Computed values

According to r²SCAN, TaMo7 [C2/m, No. 12] (at 8 GPa) has a volume of 15.5 Å³/atom.